Calculated properties

Mg substituting for Cu at the Σ5 (310)[001] symmetric tilt grain boundary in θ-CuAl2, 2.2 solute atoms per nm² by r2SCAN meta-GGA (remark: may include another fault beside the boundary) → closest Mg-Cu approach 2.41 Å, closest Mg-Al approach 2.72 Å, QTAIM (Bader) atomic charge of the Mg solute 1.51 e, additional expansion perpendicular to the boundary plane vs. the clean boundary 0.17 Å